{"compound": "Ta2Co3Sn", "system": "(10-10) film, about 13 Å thick (on the ordered crystal's own axes), with Ir for the outermost Co", "method": "r²SCAN", "calculated bandgap energy [eV]": 0.00}
{"compound": "W4Cr5", "space_group": "I4/mmm", "system": "(100) surface, 8.9 Å film", "method": "GGA-PBEsol", "calculated bandgap energy [eV]": 0.00}
{"compound": "MgCdZn2Te4", "space_group": "P3m1", "system": "(11-20) surface, 11.0 Å film", "method": "LDA", "calculated bandgap energy [eV]": 1.69}
{"compound": "1T-VSe2", "space_group": "P-3m1", "method": "HSEsol", "calculated bandgap energy [eV]": 0.00}
{"compound": "Y2CuO4", "space_group": "I4/mmm", "method": "GGA-PBEsol", "calculated bandgap energy [eV]": 0.00}
{"compound": "CsKZn2As2", "space_group": "P-3m1", "method": "HSE12", "calculated bandgap energy [eV]": 1.32}
{"compound": "orthorhombic BaPdZn2", "space_group": "Cmcm", "method": "HSE", "calculated bandgap energy [eV]": 0.00}
{"compound": "B2 KF (110)", "system": "6.7 Å film", "method": "GGA-PBEsol", "calculated bandgap energy [eV]": 4.71, "measured": "bulk KF (rocksalt, Fm-3m): band gap 10.7 eV"}
{"compound": "orthorhombic TiIr (010)", "space_group": "Cmcm", "system": "12.2 Å film", "method": "GGA-PBEsol", "calculated bandgap energy [eV]": 0.00, "measured": "bulk TiIr (phase not stated): band gap 0 eV (a metal, no gap)"}
{"compound": "rhombohedral CdAt2", "space_group": "R-3m", "system": "two-dimensional structure, 2 layers", "method": "LDA", "calculated bandgap energy [eV]": 1.66}
{"compound": "Ti4WGe3", "space_group": "I4/mcm", "system": "(101) surface, 9.0 Å film", "method": "HSE", "calculated bandgap energy [eV]": 0.00}
{"compound": "AgSbS2", "space_group": "P2/c", "system": "(001) surface, 5.4 Å film", "method": "HSEsol", "calculated bandgap energy [eV]": 1.60, "measured": "bulk AgSbS2 (phase not stated): band gap 1.73 eV"}
{"compound": "rhombohedral Sc3AlTe6", "space_group": "R-3", "method": "CAM-B3LYP", "calculated bandgap energy [eV]": 3.13}
{"compound": "tetragonal In2GaAsSb2 (100)", "space_group": "I-4m2", "system": "6.6 Å film", "method": "HISS+SOC", "calculated bandgap energy [eV]": 0.71}
{"compound": "monoclinic Fe5Pt4Pd (110)", "space_group": "P2/m", "system": "9.2 Å film", "method": "HSE12s", "calculated bandgap energy [eV]": 0.00}
{"compound": "Ta2Sn", "space_group": "I4/mmm", "method": "HSE", "calculated bandgap energy [eV]": 0.00}